According to harmonic transition-state theory on r2SCAN+rVV10//rev-vdW-DF2, the step Ir(C8H12)* + O* → Ir(cyclo-CCH2CH2CHCHCH2CH2CH)* + OH* on Ir(100) (cod: 1,5-cyclooctadiene) (remark: the same calculation in rev-vdW-DF2 missed its lab check on barriers) has a log10 of the site-normalized forward rate constant in s⁻¹ at unit coverages, 200 °C of 6.2, a log10 of the site-normalized forward rate constant in s⁻¹ at unit coverages, 300 °C of 7.3, a log10 of the site-normalized forward rate constant in s⁻¹ at unit coverages, 400 °C of 8.0 and a log10 k_b (s⁻¹ per site, unit coverages) at 300 °C of 3.5.